Simulation summary

Al4Ni3Co in C2/m / PBEsol+DMFT / maximum PM-phase persistent d-shell moment: 0.288 μB / largest instantaneous d-shell magnetic moment: 1.334 μB
YFe2BSi in I4mm, (100) surface, 3.7 Å film / PBEsol+DMFT / maximum PM-phase persistent d-shell moment: 1.965 μB / largest instantaneous d-shell magnetic moment: 2.404 μB
Ga2Fe2S5 in P63/mmc, sheet, 1-layer / PBEsol+DMFT (remark: not the ground state) / maximum PM-phase persistent d-shell moment: 3.289 μB / largest instantaneous d-shell magnetic moment: 3.372 μB
SnMnFe2N in P4/mmm, Cu_Fe, site fraction 1/12 / PBEsol+DMFT / maximum PM-phase persistent d-shell moment: 1.732 μB / largest instantaneous d-shell magnetic moment: 2.513 μB
Ga3FeMg2(10-10) surface in P63/mmc, 9.0 Å slab / PBEsol+DMFT / maximum PM-phase persistent d-shell moment: 1.026 μB / largest instantaneous d-shell magnetic moment: 1.964 μB / m*/m_band: 1.937
Ga2Pt9Fe in P4/mmm, Zn_Ga, site fraction 1/8 / PBEsol+DMFT (remark: not the ground state) / maximum PM-phase persistent d-shell moment: 2.961 μB / largest instantaneous d-shell magnetic moment: 3.091 μB
Al3CuRu(110) surface in I4mm, 4.4 Å slab / PBEsol+DMFT / maximum PM-phase persistent d-shell moment: 0.115 μB / largest instantaneous d-shell magnetic moment: 1.421 μB / m*/m_band: 1.102
AlPt2Co in I4/mmm, Sn_Al, site fraction 1/8 / PBEsol+DMFT / maximum PM-phase persistent d-shell moment: 1.566 μB / largest instantaneous d-shell magnetic moment: 1.845 μB